SiH3Cl adsorbate on delta-Ni2Si(100) indexed with b < a < c, Ni termination, precovered with CH2CHCH2 at 2.9 nm⁻², slab area 1.05 × 10⁻¹⁴ cm² per cell by rev-vdW-DF2 (remark: the layer rearranges into a higher form than its reference, and a lower one may exist) → shortest bond from adsorbate Si to surface Ni 2.30 Å, shortest bond from adsorbate H to surface Ni 1.53 Å, longest Si-H bond length within the adsorbate 1.80 Å, Si-Cl bond length within the adsorbate 2.14 Å
SiH3SiH2SiH2 adsorbed on the Si-terminated NiSi2(111) surface pre-covered by 15.6 Ni nm⁻², slab area 1.15 × 10⁻¹⁴ cm² per cell by rev-vdW-DF2 (remark: an adsorbate has partly split; an adsorbed state may be short-lived) → shortest bond from adsorbate Si to surface Ni 2.27 Å, shortest bond from adsorbate H to surface Ni 1.57 Å, shortest bond from adsorbate Si to surface Si 2.66 Å, longest Si-H bond length within the adsorbate 1.71 Å, longest Si-Si bond length within the adsorbate 2.84 Å